Relaxed structures from a DFT study of Nb at the coincidence interface of Rh(111) with Ti-terminated TiN(111)

They can include metastable forms and reference structures, such as a clean host or a free molecule. Learned potentials proposed many of the starting structures, and made any amorphous part.

A periodic cell (N39NbRh95Ti52), relaxed in r2SCAN with the first 42 atoms held:
187
Lattice="10.7495 0 0 -5.3747 9.3093 0 5.3747 -3.1031 22.6404" pbc="T T T"
N -0.007 6.211 18.443
N 8.236 -2.382 18.465
N 11.131 -1.672 18.489
N 14.062 -0.972 18.465
N 6.213 -0.243 18.474
N 9.096 0.505 18.489
N 11.999 1.18 18.489
N 4.157 1.887 18.52
N 7.029 2.67 18.52
N 9.928 3.368 18.465
N 2.043 4.051 18.474
N 4.915 4.766 18.52
N 7.847 5.515 18.474
Ti 10.742 0.004 19.644
Ti 12.8 -2.107 19.669
Ti 4.987 -1.451 19.657
Ti 7.885 -0.723 19.669
Ti 2.906 0.68 19.663
Ti 5.868 1.402 19.665
Ti 8.7 2.19 19.663
Ti 11.541 2.843 19.669
Ti 3.639 3.527 19.665
Ti 6.594 4.395 19.665
Ti 9.505 5.058 19.657
Ti 1.61 5.716 19.657
Ti 4.495 6.453 19.663
Rh 3.951 -0.752 21.787
Rh 6.628 -0.761 21.791
Rh 9.431 -0.79 21.755
Rh 12.085 -0.733 21.755
Rh 8.003 1.464 21.804
Rh 10.709 1.537 21.755
Rh 2.626 1.647 21.804
Rh 9.418 3.81 21.787
Rh 1.387 3.95 21.791
Rh 8.087 6.134 21.791
Rh -0.007 6.211 21.763
Rh 5.473 6.212 21.804
Rh 2.733 6.264 21.787
Rh 5.28 1.582 21.918
Rh 6.732 3.795 21.918
Rh 4.089 3.946 21.918
Rh -0.028 1.54 1.422
Rh 8.064 1.534 1.405
Rh 2.663 1.558 1.406
Rh 5.389 1.555 1.409
Rh -1.392 3.874 1.435
Rh 1.301 3.859 1.433
Rh 4.017 3.867 1.402
Rh 6.702 3.901 1.403
Rh 2.709 6.179 1.446
Rh 5.383 6.226 1.41
Rh -2.695 6.256 1.437
Rh 1.381 8.515 1.436
Rh 4.049 8.521 1.422
Rh -4.035 8.563 1.423
Rh -1.335 8.576 1.441
Rh -0.005 6.214 1.475
Rh 1.338 0.788 3.615
Rh 4.032 0.794 3.611
Rh 6.716 0.779 3.61
Rh 9.396 0.773 3.615
Rh -0.022 3.1 3.616
Rh 2.666 3.112 3.582
Rh 5.37 3.105 3.605
Rh 8.055 3.11 3.584
Rh -1.359 5.436 3.622
Rh 1.34 5.423 3.622
Rh 4.037 5.421 3.616
Rh 6.712 5.435 3.613
Rh -2.688 7.78 3.621
Rh 0.004 7.753 3.599
Rh 2.696 7.752 3.622
Rh 5.379 7.762 3.615
Rh 2.688 0.004 5.808
Rh 5.385 0.017 5.803
Rh 8.072 0.008 5.804
Rh 10.747 0.007 5.816
Rh 1.34 2.32 5.798
Rh 4.035 2.32 5.808
Rh 6.708 2.33 5.817
Rh 9.396 2.335 5.8
Rh -0.012 4.65 5.797
Rh 2.68 4.637 5.793
Rh 5.361 4.654 5.806
Rh 8.044 4.662 5.792
Rh -1.346 6.995 5.787
Rh 1.345 6.984 5.787
Rh 4.025 6.979 5.812
Rh 6.707 6.992 5.807
Rh -0.002 6.211 7.937
Rh 4.065 -0.757 7.976
Rh 6.758 -0.766 7.971
Rh 9.412 -0.787 8.012
Rh 12.102 -0.758 8.013
Rh 2.703 1.544 8.005
Nb 5.398 1.561 8.029
Rh 8.058 1.57 8.005
Rh 10.735 1.555 8.014
Rh 1.33 3.841 7.971
Rh 4.026 3.854 7.993
Rh 6.69 3.898 7.993
Rh 9.359 3.902 7.977
Rh 2.681 6.168 7.983
Rh 5.356 6.19 8.011
Rh 8.034 6.238 7.975
Rh 1.286 5.373 10.135
Rh -1.362 5.52 10.137
Rh 0.087 7.74 10.144
Rh -0.104 3.104 10.247
Rh 6.809 0.747 10.287
Rh 9.411 0.741 10.303
Rh 1.316 0.797 10.31
Rh 4.105 0.764 10.281
Rh 2.646 3.049 10.269
Rh 5.375 3.125 10.309
Rh 8.026 3.18 10.268
Rh 3.982 5.372 10.273
Rh 6.7 5.506 10.278
Rh 2.743 7.673 10.259
Rh -2.64 7.847 10.256
Rh 5.409 7.781 10.299
Ti 4.866 -1.393 12.397
Ti 7.833 -0.678 12.407
Ti 10.739 0.004 12.416
Ti 2.841 0.734 12.405
Ti 5.739 1.466 12.405
Ti 8.683 2.116 12.391
Ti 0.86 2.867 12.394
Ti 3.74 3.604 12.415
Ti 6.612 4.267 12.415
Ti 9.511 4.929 12.393
Ti 1.717 5.792 12.396
Ti 4.567 6.473 12.392
Ti 7.408 7.131 12.399
N 0.441 4.553 13.539
N -1.673 6.65 13.541
N 1.202 7.431 13.543
N 9.485 -1.171 13.573
N 12.387 -0.493 13.573
N 4.521 0.252 13.588
N 7.419 0.981 13.592
N 10.352 1.682 13.57
N 2.495 2.393 13.597
N 5.366 3.111 13.617
N 8.262 3.803 13.588
N 3.314 5.27 13.589
N 6.18 5.952 13.598
Ti -0.011 6.212 14.745
Ti 11.143 -1.671 14.793
Ti 3.288 -0.959 14.778
Ti 6.186 -0.225 14.773
Ti 9.087 0.497 14.794
Ti 11.989 1.193 14.795
Ti 4.132 1.909 14.789
Ti 7.02 2.637 14.788
Ti 9.925 3.345 14.774
Ti 2.065 4.065 14.775
Ti 4.944 4.776 14.79
Ti 7.845 5.486 14.777
Ti 2.883 6.939 14.778
N 12.801 -2.152 16.027
N 4.951 -1.43 16.015
N 7.842 -0.7 16.025
N 10.741 0.005 16.031
N 2.89 0.711 16.036
N 5.783 1.44 16.047
N 8.681 2.163 16.035
N 11.578 2.869 16.026
N 3.713 3.582 16.047
N 6.604 4.302 16.047
N 9.505 5.017 16.015
N 1.644 5.737 16.015
N 4.528 6.451 16.036
Ti 6.602 -1.898 17.273
Ti 9.491 -1.181 17.268
Ti 12.394 -0.486 17.269
Ti 4.547 0.236 17.287
Ti 7.445 0.97 17.287
Ti 10.34 1.683 17.268
Ti 2.477 2.377 17.285
Ti 5.368 3.108 17.317
Ti 8.264 3.834 17.287
Ti 0.414 4.543 17.273
Ti 3.29 5.253 17.288
Ti 6.181 5.976 17.285
Ti 9.086 6.679 17.274

A periodic cell (N39NbRh95Ti52), relaxed in r2SCAN with the first 42 atoms held:
187
Lattice="10.7495 0 0 -5.3747 9.3093 0 5.3747 -3.1031 22.6404" pbc="T T T"
N -0.007 6.211 18.443
N 8.236 -2.382 18.465
N 11.131 -1.672 18.489
N 14.062 -0.972 18.465
N 6.213 -0.243 18.474
N 9.096 0.505 18.489
N 11.999 1.18 18.489
N 4.157 1.887 18.52
N 7.029 2.67 18.52
N 9.928 3.368 18.465
N 2.043 4.051 18.474
N 4.915 4.766 18.52
N 7.847 5.515 18.474
Ti 10.742 0.004 19.644
Ti 12.8 -2.107 19.669
Ti 4.987 -1.451 19.657
Ti 7.885 -0.723 19.669
Ti 2.906 0.68 19.663
Ti 5.868 1.402 19.665
Ti 8.7 2.19 19.663
Ti 11.541 2.843 19.669
Ti 3.639 3.527 19.665
Ti 6.594 4.395 19.665
Ti 9.505 5.058 19.657
Ti 1.61 5.716 19.657
Ti 4.495 6.453 19.663
Rh 3.951 -0.752 21.787
Rh 6.628 -0.761 21.791
Rh 9.431 -0.79 21.755
Rh 12.085 -0.733 21.755
Rh 8.003 1.464 21.804
Rh 10.709 1.537 21.755
Rh 2.626 1.647 21.804
Rh 9.418 3.81 21.787
Rh 1.387 3.95 21.791
Rh 8.087 6.134 21.791
Rh -0.007 6.211 21.763
Rh 5.473 6.212 21.804
Rh 2.733 6.264 21.787
Rh 5.28 1.582 21.918
Rh 6.732 3.795 21.918
Rh 4.089 3.946 21.918
Rh -0.028 1.541 1.418
Rh 8.065 1.534 1.408
Rh 2.664 1.56 1.413
Rh 5.389 1.553 1.402
Rh -1.388 3.877 1.44
Rh 1.3 3.862 1.435
Rh 4.015 3.867 1.401
Rh 6.704 3.899 1.399
Rh 2.707 6.179 1.446
Rh 5.382 6.227 1.409
Rh -2.69 6.258 1.432
Rh 1.38 8.515 1.439
Rh 4.048 8.522 1.423
Rh -4.034 8.565 1.419
Rh -1.33 8.576 1.442
Rh -0.002 6.213 1.481
Rh 1.338 0.788 3.61
Rh 4.031 0.797 3.612
Rh 6.716 0.78 3.613
Rh 9.4 0.775 3.616
Rh -0.034 3.108 3.591
Rh 2.682 3.105 3.611
Rh 5.384 3.117 3.574
Rh 8.043 3.105 3.61
Rh -1.359 5.438 3.624
Rh 1.344 5.422 3.628
Rh 4.039 5.422 3.616
Rh 6.715 5.439 3.61
Rh -2.689 7.766 3.592
Rh 0.003 7.772 3.628
Rh 2.699 7.751 3.621
Rh 5.381 7.763 3.616
Rh 2.686 0.014 5.809
Rh 5.386 0.013 5.8
Rh 8.074 0.014 5.809
Rh 10.748 0.004 5.813
Rh 1.342 2.315 5.806
Rh 4.023 2.319 5.814
Rh 6.715 2.342 5.798
Rh 9.403 2.337 5.799
Rh -0.012 4.648 5.788
Rh 2.681 4.638 5.802
Rh 5.365 4.653 5.8
Rh 8.045 4.669 5.804
Rh -1.355 7 5.787
Rh 1.349 6.982 5.797
Rh 4.034 6.98 5.812
Rh 6.71 6.997 5.799
Rh -0.001 6.212 7.939
Rh 6.755 -0.764 7.974
Rh 9.413 -0.788 8.012
Rh 12.098 -0.755 8.012
Rh 4.072 -0.748 7.976
Nb 2.7 1.543 8.044
Rh 5.397 1.563 7.994
Rh 8.054 1.576 8.01
Rh 10.727 1.555 8.01
Rh 1.327 3.846 7.973
Rh 4.022 3.855 7.99
Rh 6.69 3.894 7.994
Rh 9.37 3.904 7.979
Rh 2.685 6.164 7.982
Rh 5.361 6.192 8.012
Rh 8.038 6.245 7.971
Rh 1.281 5.378 10.146
Rh -1.359 5.525 10.136
Rh 0.09 7.738 10.15
Rh 2.742 7.675 10.248
Rh 9.406 0.74 10.306
Rh 1.297 0.792 10.31
Rh 4.134 0.759 10.281
Rh 6.795 0.765 10.277
Rh -0.093 3.105 10.254
Rh 2.633 3.074 10.288
Rh 5.369 3.106 10.301
Rh 8.033 3.182 10.259
Rh 3.986 5.373 10.272
Rh 6.703 5.508 10.266
Rh 5.404 7.78 10.308
Rh -2.635 7.857 10.258
Ti 4.868 -1.399 12.401
Ti 7.823 -0.671 12.395
Ti 10.733 -0.001 12.422
Ti 2.844 0.739 12.396
Ti 5.754 1.462 12.413
Ti 8.679 2.116 12.389
Ti 0.855 2.862 12.411
Ti 3.758 3.603 12.416
Ti 6.604 4.263 12.401
Ti 9.513 4.925 12.392
Ti 1.717 5.792 12.398
Ti 4.565 6.474 12.395
Ti 7.406 7.131 12.396
N 0.442 4.552 13.542
N -1.673 6.649 13.54
N 1.202 7.431 13.543
N 9.483 -1.17 13.572
N 12.386 -0.496 13.572
N 4.521 0.252 13.58
N 7.421 0.98 13.598
N 10.348 1.68 13.574
N 2.497 2.394 13.599
N 5.365 3.109 13.621
N 8.26 3.804 13.584
N 3.315 5.269 13.589
N 6.18 5.951 13.594
Ti -0.011 6.209 14.745
Ti 11.144 -1.673 14.794
Ti 3.288 -0.959 14.775
Ti 6.184 -0.226 14.775
Ti 9.085 0.497 14.792
Ti 11.992 1.19 14.794
Ti 4.13 1.906 14.79
Ti 7.022 2.641 14.789
Ti 9.924 3.344 14.777
Ti 2.068 4.066 14.775
Ti 4.945 4.777 14.791
Ti 7.843 5.485 14.773
Ti 2.881 6.942 14.777
N 12.802 -2.153 16.025
N 4.95 -1.43 16.015
N 7.842 -0.701 16.026
N 10.741 0.005 16.03
N 2.891 0.71 16.036
N 5.782 1.44 16.047
N 8.68 2.162 16.036
N 11.579 2.868 16.026
N 3.714 3.582 16.048
N 6.604 4.303 16.047
N 9.504 5.017 16.015
N 1.644 5.738 16.015
N 4.528 6.451 16.036
Ti 6.601 -1.899 17.274
Ti 9.491 -1.181 17.268
Ti 12.395 -0.487 17.269
Ti 4.547 0.236 17.289
Ti 7.445 0.97 17.285
Ti 10.34 1.682 17.269
Ti 2.476 2.378 17.285
Ti 5.367 3.108 17.317
Ti 8.264 3.835 17.286
Ti 0.414 4.543 17.274
Ti 3.29 5.254 17.288
Ti 6.181 5.975 17.285
Ti 9.086 6.679 17.272

A periodic cell (N39NbRh95Ti52), relaxed in r2SCAN with the first 42 atoms held:
187
Lattice="10.7495 0 0 -5.3747 9.3093 0 5.3747 -3.1031 22.6404" pbc="T T T"
N -0.007 6.211 18.443
N 8.236 -2.382 18.465
N 11.131 -1.672 18.489
N 14.062 -0.972 18.465
N 6.213 -0.243 18.474
N 9.096 0.505 18.489
N 11.999 1.18 18.489
N 4.157 1.887 18.52
N 7.029 2.67 18.52
N 9.928 3.368 18.465
N 2.043 4.051 18.474
N 4.915 4.766 18.52
N 7.847 5.515 18.474
Ti 10.742 0.004 19.644
Ti 12.8 -2.107 19.669
Ti 4.987 -1.451 19.657
Ti 7.885 -0.723 19.669
Ti 2.906 0.68 19.663
Ti 5.868 1.402 19.665
Ti 8.7 2.19 19.663
Ti 11.541 2.843 19.669
Ti 3.639 3.527 19.665
Ti 6.594 4.395 19.665
Ti 9.505 5.058 19.657
Ti 1.61 5.716 19.657
Ti 4.495 6.453 19.663
Rh 3.951 -0.752 21.787
Rh 6.628 -0.761 21.791
Rh 9.431 -0.79 21.755
Rh 12.085 -0.733 21.755
Rh 8.003 1.464 21.804
Rh 10.709 1.537 21.755
Rh 2.626 1.647 21.804
Rh 9.418 3.81 21.787
Rh 1.387 3.95 21.791
Rh 8.087 6.134 21.791
Rh -0.007 6.211 21.763
Rh 5.473 6.212 21.804
Rh 2.733 6.264 21.787
Rh 5.28 1.582 21.918
Rh 6.732 3.795 21.918
Rh 4.089 3.946 21.918
Rh -0.025 1.547 1.415
Rh 8.066 1.537 1.399
Rh 2.667 1.565 1.406
Rh 5.389 1.56 1.401
Rh -1.387 3.881 1.44
Rh 1.302 3.865 1.439
Rh 4.018 3.871 1.406
Rh 6.705 3.903 1.405
Rh 2.71 6.179 1.446
Rh 5.385 6.228 1.41
Rh -2.692 6.259 1.433
Rh 1.382 8.515 1.435
Rh 4.051 8.523 1.423
Rh -4.031 8.566 1.418
Rh -1.33 8.579 1.445
Rh -0.001 6.214 1.477
Rh 1.326 0.8 3.583
Rh 4.036 0.797 3.61
Rh 6.734 0.792 3.578
Rh 9.401 0.778 3.612
Rh -0.018 3.105 3.618
Rh 2.685 3.107 3.614
Rh 5.375 3.108 3.608
Rh 8.047 3.107 3.613
Rh -1.358 5.426 3.597
Rh 1.343 5.43 3.627
Rh 4.042 5.429 3.615
Rh 6.718 5.444 3.613
Rh -2.684 7.785 3.613
Rh 0.008 7.776 3.623
Rh 2.699 7.758 3.621
Rh 5.385 7.769 3.615
Rh 2.693 0.008 5.805
Rh 5.378 0.008 5.815
Rh 8.072 0.019 5.797
Rh 10.754 0.013 5.804
Rh 1.34 2.319 5.798
Rh 4.034 2.327 5.806
Rh 6.723 2.339 5.799
Rh 9.404 2.339 5.811
Rh 2.683 4.644 5.803
Rh -0.012 4.66 5.788
Rh 5.371 4.661 5.808
Rh 8.053 4.676 5.794
Rh -1.346 7.007 5.792
Rh 1.355 6.989 5.791
Rh 4.034 6.993 5.81
Rh 6.711 7.001 5.805
Rh 0.009 6.223 7.938
Rh 6.769 -0.759 7.965
Rh 9.42 -0.779 8.013
Rh 12.103 -0.752 8.009
Nb 4.074 -0.748 8.003
Rh 2.714 1.552 8.009
Rh 5.401 1.573 7.992
Rh 8.057 1.58 8.007
Rh 10.739 1.562 8.011
Rh 1.33 3.852 7.972
Rh 4.033 3.859 7.995
Rh 6.703 3.906 7.999
Rh 9.371 3.917 7.977
Rh 2.693 6.173 7.976
Rh 5.369 6.204 8.009
Rh 8.042 6.25 7.973
Rh 1.3 5.383 10.138
Rh -1.346 5.542 10.146
Rh -0.089 3.119 10.245
Rh 0.123 7.742 10.171
Rh 2.761 7.679 10.25
Rh 1.333 0.803 10.304
Rh 4.115 0.802 10.289
Rh 6.794 0.774 10.271
Rh 9.417 0.75 10.296
Rh 2.641 3.07 10.271
Rh 5.384 3.118 10.3
Rh 8.041 3.198 10.261
Rh 3.999 5.381 10.255
Rh 6.712 5.517 10.279
Rh 5.419 7.787 10.308
Rh -2.626 7.858 10.272
Ti 4.847 -1.388 12.412
Ti 7.821 -0.674 12.395
Ti 10.734 0 12.415
Ti 2.841 0.725 12.411
Ti 5.753 1.459 12.411
Ti 8.678 2.113 12.385
Ti 0.86 2.861 12.397
Ti 3.75 3.603 12.402
Ti 6.603 4.26 12.406
Ti 9.504 4.923 12.394
Ti 1.714 5.785 12.397
Ti 4.561 6.472 12.393
Ti 7.396 7.125 12.409
N 0.438 4.55 13.537
N -1.679 6.644 13.546
N 1.195 7.428 13.537
N 9.479 -1.172 13.569
N 12.381 -0.496 13.575
N 4.518 0.255 13.592
N 7.418 0.978 13.596
N 10.348 1.68 13.569
N 2.497 2.392 13.596
N 5.364 3.106 13.62
N 8.258 3.8 13.587
N 3.312 5.267 13.585
N 6.178 5.95 13.598
Ti -0.014 6.208 14.745
Ti 11.139 -1.672 14.793
Ti 3.285 -0.963 14.782
Ti 6.183 -0.229 14.775
Ti 9.085 0.496 14.79
Ti 11.988 1.19 14.795
Ti 4.13 1.907 14.791
Ti 7.021 2.637 14.79
Ti 9.924 3.342 14.773
Ti 2.067 4.064 14.772
Ti 4.942 4.776 14.787
Ti 7.84 5.482 14.779
Ti 2.878 6.94 14.776
N 12.799 -2.154 16.028
N 4.949 -1.432 16.017
N 7.841 -0.702 16.026
N 10.739 0.004 16.031
N 2.888 0.711 16.037
N 5.782 1.439 16.047
N 8.68 2.161 16.035
N 11.578 2.868 16.025
N 3.712 3.582 16.047
N 6.601 4.3 16.048
N 9.503 5.015 16.015
N 1.643 5.736 16.014
N 4.526 6.45 16.035
Ti 6.6 -1.899 17.274
Ti 9.489 -1.182 17.267
Ti 12.394 -0.487 17.269
Ti 4.546 0.236 17.288
Ti 7.444 0.969 17.285
Ti 10.338 1.682 17.268
Ti 2.475 2.378 17.286
Ti 5.367 3.108 17.317
Ti 8.264 3.834 17.287
Ti 0.414 4.542 17.273
Ti 3.289 5.253 17.288
Ti 6.18 5.975 17.285
Ti 9.085 6.679 17.275

A periodic cell (N39NbRh95Ti52), relaxed in r2SCAN with the first 42 atoms held:
187
Lattice="10.7495 0 0 -5.3747 9.3093 0 5.3747 -3.1031 22.6404" pbc="T T T"
N -0.007 6.211 18.443
N 8.236 -2.382 18.465
N 11.131 -1.672 18.489
N 14.062 -0.972 18.465
N 6.213 -0.243 18.474
N 9.096 0.505 18.489
N 11.999 1.18 18.489
N 4.157 1.887 18.52
N 7.029 2.67 18.52
N 9.928 3.368 18.465
N 2.043 4.051 18.474
N 4.915 4.766 18.52
N 7.847 5.515 18.474
Ti 10.742 0.004 19.644
Ti 12.8 -2.107 19.669
Ti 4.987 -1.451 19.657
Ti 7.885 -0.723 19.669
Ti 2.906 0.68 19.663
Ti 5.868 1.402 19.665
Ti 8.7 2.19 19.663
Ti 11.541 2.843 19.669
Ti 3.639 3.527 19.665
Ti 6.594 4.395 19.665
Ti 9.505 5.058 19.657
Ti 1.61 5.716 19.657
Ti 4.495 6.453 19.663
Rh 3.951 -0.752 21.787
Rh 6.628 -0.761 21.791
Rh 9.431 -0.79 21.755
Rh 12.085 -0.733 21.755
Rh 8.003 1.464 21.804
Rh 10.709 1.537 21.755
Rh 2.626 1.647 21.804
Rh 9.418 3.81 21.787
Rh 1.387 3.95 21.791
Rh 8.087 6.134 21.791
Rh -0.007 6.211 21.763
Rh 5.473 6.212 21.804
Rh 2.733 6.264 21.787
Rh 5.28 1.582 21.918
Rh 6.732 3.795 21.918
Rh 4.089 3.946 21.918
Rh -0.03 1.544 1.417
Rh 8.065 1.536 1.404
Rh 2.663 1.559 1.403
Rh 5.39 1.554 1.399
Rh -1.389 3.878 1.445
Rh 1.296 3.861 1.439
Rh 4.017 3.866 1.4
Rh 6.707 3.901 1.405
Rh 2.706 6.178 1.441
Rh 5.386 6.226 1.406
Rh -2.691 6.255 1.437
Rh 1.379 8.512 1.434
Rh 4.049 8.522 1.424
Rh -4.034 8.562 1.419
Rh -1.332 8.572 1.445
Rh -0.006 6.209 1.481
Rh 1.349 0.794 3.584
Rh 4.031 0.793 3.612
Rh 6.703 0.784 3.582
Rh 9.398 0.77 3.609
Rh -0.02 3.096 3.62
Rh 2.683 3.104 3.61
Rh 5.371 3.104 3.603
Rh 8.044 3.098 3.615
Rh -1.359 5.436 3.626
Rh 1.346 5.424 3.627
Rh 4.041 5.406 3.582
Rh 6.711 5.437 3.613
Rh 2.7 7.749 3.617
Rh -2.691 7.779 3.62
Rh 0.007 7.769 3.628
Rh 5.378 7.761 3.612
Rh 2.682 0.007 5.8
Rh 5.391 0.011 5.796
Rh 8.075 0.005 5.801
Rh 10.739 0.001 5.813
Rh 1.337 2.31 5.798
Rh 4.031 2.322 5.809
Rh 6.716 2.331 5.798
Rh 9.399 2.328 5.806
Rh -0.007 4.647 5.794
Rh 2.689 4.641 5.793
Rh 5.359 4.659 5.8
Rh 8.04 4.665 5.802
Rh -1.351 6.999 5.796
Rh 1.353 6.981 5.794
Rh 4.029 6.991 5.814
Rh 6.702 6.995 5.805
Rh 0 6.205 7.936
Rh 4.067 -0.752 7.979
Rh 6.764 -0.775 7.974
Nb 9.416 -0.787 8.032
Rh 12.098 -0.762 8.015
Rh 2.7 1.545 8.005
Rh 5.398 1.561 7.995
Rh 8.055 1.571 8.01
Rh 10.725 1.554 8.012
Rh 1.33 3.845 7.972
Rh 4.028 3.858 7.994
Rh 6.696 3.89 7.996
Rh 9.365 3.898 7.977
Rh 2.683 6.16 7.979
Rh 5.36 6.195 8.01
Rh 8.038 6.238 7.97
Rh 1.28 5.366 10.149
Rh -1.361 5.51 10.132
Rh 0.079 7.725 10.143
Rh 6.792 0.746 10.274
Rh 1.302 0.788 10.305
Rh 4.112 0.76 10.262
Rh 9.402 0.757 10.306
Rh 2.633 3.049 10.262
Rh -0.105 3.107 10.254
Rh 5.376 3.102 10.288
Rh 8.03 3.172 10.271
Rh 3.99 5.373 10.27
Rh 6.71 5.498 10.274
Rh 2.718 7.652 10.273
Rh -2.634 7.843 10.255
Rh 5.434 7.763 10.323
Ti 4.87 -1.391 12.394
Ti 7.833 -0.658 12.413
Ti 10.741 0.001 12.426
Ti 2.85 0.733 12.386
Ti 5.748 1.462 12.402
Ti 8.681 2.127 12.404
Ti 0.862 2.865 12.398
Ti 3.749 3.603 12.399
Ti 6.601 4.264 12.404
Ti 9.511 4.929 12.393
Ti 1.71 5.788 12.408
Ti 4.556 6.471 12.405
Ti 7.41 7.129 12.405
N 0.441 4.552 13.542
N -1.671 6.652 13.54
N 1.203 7.435 13.541
N 9.485 -1.17 13.578
N 12.389 -0.495 13.572
N 4.521 0.254 13.584
N 7.42 0.985 13.599
N 10.353 1.683 13.572
N 2.498 2.393 13.593
N 5.365 3.108 13.616
N 8.26 3.805 13.587
N 3.313 5.267 13.589
N 6.179 5.951 13.596
Ti -0.011 6.214 14.745
Ti 11.143 -1.673 14.794
Ti 3.288 -0.958 14.775
Ti 6.186 -0.226 14.774
Ti 9.09 0.498 14.796
Ti 11.993 1.192 14.792
Ti 4.131 1.909 14.786
Ti 7.02 2.639 14.789
Ti 9.93 3.346 14.776
Ti 2.069 4.065 14.773
Ti 4.944 4.776 14.788
Ti 7.842 5.484 14.775
Ti 2.88 6.942 14.779
N 12.802 -2.152 16.025
N 4.95 -1.429 16.016
N 7.842 -0.7 16.027
N 10.742 0.006 16.032
N 2.891 0.711 16.035
N 5.782 1.441 16.046
N 8.681 2.164 16.036
N 11.58 2.869 16.026
N 3.714 3.582 16.046
N 6.603 4.302 16.047
N 9.504 5.017 16.015
N 1.643 5.737 16.015
N 4.528 6.451 16.037
Ti 6.601 -1.899 17.274
Ti 9.491 -1.181 17.268
Ti 12.395 -0.486 17.269
Ti 4.547 0.236 17.287
Ti 7.445 0.97 17.286
Ti 10.34 1.683 17.269
Ti 2.476 2.378 17.284
Ti 5.368 3.108 17.316
Ti 8.265 3.834 17.287
Ti 0.414 4.543 17.274
Ti 3.29 5.253 17.288
Ti 6.181 5.976 17.285
Ti 9.085 6.679 17.273
